According to r²SCAN ΔSCF on r²SCAN+rVV10 geometries, a surface Ru atom (bonded to 6 Al and 4 Ru, and to Mg of the adsorbate; level with the adsorbate-free surface's top heavy atom; one of 2 alike) beside intact adsorbed MgCp2 on clean (110) surface of RuAl (coverage 1.00 per nm²) (remark: its lab check passed, but had no case like this; partly dissociated, with a bond stretched by over 18%; at best metastable, as a reacted form is lower) has a Ru 3d5/2 binding energy shift relative to the substrate peak of -0.11 eV, a Ru 3d5/2 core-level shift excluding final-state screening, relative to the same line of the substrate of -0.03 eV and a final-state (screening) contribution to the Ru 3d5/2 binding energy shift from the substrate line of -0.08 eV.

At the HSE06 ΔSCF on r²SCAN+rVV10 geometries level, a Ru atom (bonded to 4 O, and to O of the surface) of intact adsorbed RuO4 on bare, unpassivated (001) surface of the monoclinic polymorph of HfO<sub>2</sub> (coverage 0.95 per nm²) (remark: not checked against measurements; the surface is metastable, as it has a lower form; a bond of the surface opens; less sure, as electrons probably drifted into a level that the hole pulls down; less sure for a transition metal in a compound) shows a ruthenium 3d5/2 core-electron binding energy shift (ΔCEBE) from Ru bonded to 4 O in gaseous RuO<sub>4</sub> of -4.14 eV.